* amorphous InGaZnO₄ with a low mass density of 5.53 g cm⁻³, Ga atom (bonded to 4 O; to 5 O without the defect; 2.42 Å from the defect) at an O vacancy (charge +2; the missing O was bonded to 3 Ga and 1 Zn; nearest metals Ga at 2.1 Å, Zn at 2.3 Å, Ga at 2.4 Å, Ga at 2.4 Å and Ga at 3.1 Å): HSE06 on r2SCAN geometries (remark: such values missed their lab check; a learned potential made the glass) C_Q (e²qQ/h) of ⁷¹Ga 13.5 MHz